First-principles data

formula, space group, system, theory, remark, result
tetragonal Au6 Cu1 In2(110) surface, P4_2/mnm, film thickness 12.5 Å, BEEF-vdW, doubtful: it includes the strain energy of another functional's geometry, surface energy 0.70 J/m2
tetragonal Al1 In4 Sb5(100) surface, I-4m2, film thickness 6.9 Å, r²SCAN, -, electron affinity 4.47 eV
rhombohedral Au1 Ga2 Sc4 Zn1, R-3m, "copper substituting for zinc, 1 out of 4", PET-OMat-S (machine-learned potential), -, substitution energy 0.20 eV
Fe6Ga2B, P-62m, -, PET-OMat-S (machine-learned potential), -, shear modulus (Hill average) 69.73 GPa; Young's modulus (Hill average) 178.6 GPa; elastic constant C11 220.0 GPa; elastic constant C12 112.3 GPa; elastic constant C13 91.67 GPa; elastic constant C33 194.4 GPa
cubic Ir3 V1, Pm-3m, "tin substituting for vanadium, 1 out of 8", r²SCAN, -, lattice constant a 3.827 Å; mean distance from the doped site to its 12 nearest neighbours 2.779 Å; change in volume per atom 1.422 %
monoclinic Hf1 S1 Se3 Zr1, Cm, "atomically thin sheet, 3L", mBEEF, -, computed smallest direct gap 0.959 eV
SrAgAl2Si, Imm2, -, r²SCAN+SOC, -, volume 20.8 Å³/atom
rhombohedral B6 C1, R-3m, -, r²SCAN, -, lattice constant a 5.541 Å; lattice constant c 12.22 Å
HfTi2C2N, P3m1, "neutral C vacancy (next to 6 Ti), 54-atom cell", r²SCAN, -, mean outward shift of the defect site's first shell of neighbours 0.138 Å; largest shift of a host atom 0.159 Å
orthorhombic Mo1 Nb1 Se3 Te1, Pmn2_1, "atomically thin sheet, 3L", MS-PBEl, -, density of states within about 0.2 eV of the Fermi level 0.765 states/eV per atom
AuGa, Pnma, "(100) surface, 6.1 Å film", PBEsol+D3, -, density of states within about 0.2 eV of the Fermi level 0.362 states/eV per atom
tetragonal Au3 Ca2 Sn1 Zn4, P-4m2, "neutral calcium-site vacancy, calculated in a cell of 30 atoms", BEEF-vdW, -, density of states within about 0.4 eV of the Fermi level 0.395 states/eV per atom
trigonal Ba1 Cu2 Ge2 Y1, P-3m1, "neutral barium-on-yttrium antisite, calculated in a cell of 24 atoms", GGA-PBEsol, -, density of states within about 0.4 eV of the Fermi level 0.533 states/eV per atom
orthorhombic Mo6 Nb1 Ti1, Amm2, "neutral titanium-on-molybdenum antisite (site 4 of 4), 32-site supercell, all Δμ = 0 relative to the elemental phases", PET-MAD-S 1.6 (machine-learned potential), -, defect formation energy -0.31 eV
scheelite-type ScVO4(001) surface, I4_1/a, film thickness 13.2 Å, mTASK, -, electron affinity 4.56 eV
monoclinic Bi3 P6 Sb5 Se2, Cm, -, GGA-PBEsol, -, mean distance from Bi to its 6 nearest neighbours 2.920 Å; mean distance from Sb to its 6 nearest neighbours 2.911 Å
YScCTe, P63mc, "(11-20) surface, 9.2 Å film", GGA-PBEsol, -, electron affinity 3.97 eV
tetragonal Al3 Fe1 Rh2(110) surface, P4/mmm, film thickness 4.1 Å, HISS, -, density of states within about 0.2 eV of the Fermi level 0.407 states/eV per atom; spin polarisation near the Fermi level -7.49 %; largest spin moment on one atom 2.801 μB
Ba3Ag2, R-3, "La substituting for Ba (14-fold site), 1 in 18", GGA-PBEsol, -, substitution energy 0.27 eV
orthorhombic As1 B5 N4, Imm2, -, vdW-DF2, -, density of states within about 0.4 eV of the Fermi level 0.009 states/eV per atom
rhombohedral Ca1 F1 N1 Sr1(11-20) surface, R3m, film thickness 9.0 Å, HSE, -, electron affinity 1.54 eV
Li3AlCu12, Im-3m, -, GGA-PBEsol, -, computed band gap 0.00 eV
monoclinic As1 Be2 P3 Si2, C2, "germanium substituting for silicon, 1 out of 16", r²SCAN+SOC, doubtful: it includes the strain energy of another functional's geometry, substitution energy 0.40 eV
tetragonal Al1 Sb2 Ti5(101) surface, I4/mcm, film thickness 9.2 Å, vdW-DF-cx, doubtful: it includes the strain energy of another functional's geometry, surface energy 1.92 J/m2
tetragonal Cu1 Pt5 W4(101) surface, P4/mmm, film thickness 10.8 Å, r²SCAN, -, mean distance to the nearest neighbour 2.646 Å; distance between the film's outermost nuclei 10.13 Å; shortest distance between two atoms 2.505 Å
orthorhombic H6 Pt1 Sr2(110) surface, Cmce, film thickness 10.2 Å, TASK, -, ionization energy 3.83 eV
Ba3SbO6, R-3, "Si substituting for Sb, 1 in 4", GGA-PBEsol, -, density of states within about 0.4 eV of the Fermi level 0.739 states/eV per atom
HgZn3S4, R3m, "neutral Zn-on-Hg antisite (site 1 of 2), 48-atom cell, from the pure elements", r²SCAN+SOC, doubtful: it includes the strain energy of another functional's geometry, defect formation energy -1.64 eV
orthorhombic Mn1 O8 Sb2 Sn1, Cmmm, "neutral tin-on-antimony antisite, calculated in a cell of 24 atoms", GGA-PBEsol, not the ground state, density of states within about 0.4 eV of the Fermi level 0.181 states/eV per atom; spin polarisation near the Fermi level 71.02 %; net spin moment of the cell 8.738 μB; largest spin moment on one atom 3.824 μB
infinite-layer SrCuO2, P4/mmm, -, AM05+U, -, density of states within about 0.4 eV of the Fermi level 0.202 states/eV per atom
Co2ZnGe, P4/mmm, "(110) surface, 4.0 Å film", v2-sregTM, -, density of states within about 0.2 eV of the Fermi level 0.777 states/eV per atom; spin polarisation near the Fermi level -27.30 %; largest spin moment on one atom 1.331 μB
Au, -, -, vdW-DF2, -, density of states within about 0.4 eV of the Fermi level 0.286 states/eV per atom